Computed values

We ran r²SCAN+rVV10 on the ligand transfer F* + GeCl4 → Cl* + GeFCl3, which hands Cl to a top Hf atom (originally bonded to 6 F) on (100) surface of HfF₄ (1.52 nm² cell) and found that its length of the newly formed Cl-Hf bond in the product is 2.30 angstrom.
We ran r²SCAN+rVV10 on the ligand transfer F* + AlCl(CH3)2 → Cl* + AlF(CH3)2, which hands Cl to a top Hf atom (originally bonded to 5 F and 3 O; already with 2 Cl in place of as many F; already 2.8 Å from its original site) on F-covered monoclinic HfO₂(1̄11), 18.3 F atoms/nm² (1.31 nm² cell) (remark: the starting surface has a lower form; the surface is metastable, as it has a lower form) and found that its length of the newly formed Cl-Hf bond in the product is 2.49 angstrom.